crystal	space group	functional	result
HfPtGe	Pnma	r2SCAN	electrons per atom (filled shells, Ge 4p) 3.1; band centre from the Fermi level (filled shells, Ge 4p) -4.31 eV
tetragonal NdCu9Sn4	I4/mcm, tetragonal	r2SCAN	electrons per atom (filled shells, Nd 5d) 2.4; band centre from the Fermi level (filled shells, Nd 5d) -2.46 eV; electrons per atom (filled shells, Cu 3d) 9.8; band centre from the Fermi level (filled shells, Cu 3d) -3.52 eV; electrons per atom (filled shells, Sn 5s) 1.5; band centre from the Fermi level (filled shells, Sn 5s) -8.36 eV
Y4Rh7Sb6	Im-3m	r2SCAN	electrons per atom (filled shells, Sb 5p) 3.4; band centre from the Fermi level (filled shells, Sb 5p) -4.18 eV
BaPbHgCl6	P-31c	r2SCAN+rVV10	electrons per atom (filled shells, Ba 5p) 6.0; band centre from the valence band top (filled shells, Ba 5p) -11.09 eV; electrons per atom (filled shells, Pb 6s) 2.0; band centre from the valence band top (filled shells, Pb 6s) -5.57 eV; electrons per atom (filled shells, Pb 6p) 1.2; electrons per atom (filled shells, Hg 5d) 10
cubic Cs2TlMnBr6	Fm-3m, cubic	r2SCAN+U+rVV10	electrons per atom (filled shells, Cs 5p) 6.0; band centre from the Fermi level (filled shells, Cs 5p) -7.72 eV; electrons per atom (filled shells, Tl 6s) 1.6; band centre from the Fermi level (filled shells, Tl 6s) -4.60 eV; electrons per atom (filled shells, Tl 6p) 1.2; electrons per atom (filled shells, Mn 3d) 5.2
tetragonal MgIn8	I4/mmm, tetragonal	r2SCAN	electrons per atom (filled shells, In 5s) 1.3; band centre from the Fermi level (filled shells, In 5s) -4.62 eV; electrons per atom (filled shells, In 5p) 1.8; band centre from the Fermi level (filled shells, In 5p) -3.58 eV
Zr6AuBi	Pm-3	r2SCAN	electrons per atom (filled shells, Bi 6p) 3.5; band centre from the Fermi level (filled shells, Bi 6p) -3.94 eV
orthorhombic Sc2Ru3Ga3	Pmmm, orthorhombic	r2SCAN	electrons per atom (filled shells, Sc 3d) 1.9; band centre from the Fermi level (filled shells, Sc 3d) -2.42 eV; electrons per atom (filled shells, Ru 4d) 7.5; band centre from the Fermi level (filled shells, Ru 4d) -2.12 eV; electrons per atom (filled shells, Ga 4s) 1.1; band centre from the Fermi level (filled shells, Ga 4s) -7.07 eV
orthorhombic VCuGaAl	Pmmm, orthorhombic	r2SCAN	electrons per atom (filled shells, Ga 4p) 2.5; band centre from the Fermi level (filled shells, Ga 4p) -4.04 eV; electrons per atom (filled shells, Al 3p) 2.3; band centre from the Fermi level (filled shells, Al 3p) -4.24 eV
monoclinic Sc3Ag2Ga4	C2/m, monoclinic	r2SCAN	electrons per atom (filled shells, Ga 4p) 2.6; band centre from the Fermi level (filled shells, Ga 4p) -3.09 eV
cubic RaSrHfSnO6	F-43m, cubic	r2SCAN	electrons per atom (filled shells, Hf 5d) 1.8; band centre from the valence band top (filled shells, Hf 5d) -2.78 eV; electrons per atom (filled shells, Sn 5s) 0.6; band centre from the valence band top (filled shells, Sn 5s) -6.27 eV; electrons per atom (filled shells, Sn 5p) 0.9; band centre from the valence band top (filled shells, Sn 5p) -3.74 eV
tetragonal HoVO4	I41/a, tetragonal	r2SCAN	electrons per atom (filled shells, Ho 5d) 1.1; band centre from the valence band top (filled shells, Ho 5d) -3.10 eV; electrons per atom (filled shells, V 3d) 2.9; band centre from the valence band top (filled shells, V 3d) -3.36 eV; electrons per atom (filled shells, O 2p) 4.8; band centre from the valence band top (filled shells, O 2p) -2.28 eV
TlIn2GaSe4	I222	r2SCAN+rVV10	electrons per atom (filled shells, Tl 6s) 1.8; band centre from the valence band top (filled shells, Tl 6s) -5.00 eV; electrons per atom (filled shells, Tl 6p) 1.0; electrons per atom (filled shells, In 5s) 1.4; band centre from the valence band top (filled shells, In 5s) -4.38 eV; electrons per atom (filled shells, In 5p) 1.3
monoclinic Co(SCN)2	C2/m, monoclinic	r2SCAN+rVV10	electrons per atom (filled shells, Co 3d) 7.3; band centre from the valence band top (filled shells, Co 3d) -2.42 eV; electrons per atom (filled shells, C 2p) 2.1; band centre from the valence band top (filled shells, C 2p) -4.97 eV; electrons per atom (filled shells, N 2p) 3.7; band centre from the valence band top (filled shells, N 2p) -4.75 eV
orthorhombic ScGeTe4	Cmc21, orthorhombic	r2SCAN+rVV10	electrons per atom (filled shells, Sc 3d) 1.8; band centre from the Fermi level (filled shells, Sc 3d) -1.79 eV; electrons per atom (filled shells, Ge 4s) 1.7; band centre from the Fermi level (filled shells, Ge 4s) -7.78 eV; electrons per atom (filled shells, Ge 4p) 2.4; electrons per atom (filled shells, Te 5s) 1.8
Yb2BeSi3	Fmmm	r2SCAN	electrons per atom (filled shells, Yb 5d) 2.0; band centre from the Fermi level (filled shells, Yb 5d) -3.60 eV; electrons per atom (filled shells, Yb 4f) 13.7; band centre from the Fermi level (filled shells, Yb 4f) -0.35 eV; electrons per atom (filled shells, Si 3p) 2.8; band centre from the Fermi level (filled shells, Si 3p) -3.57 eV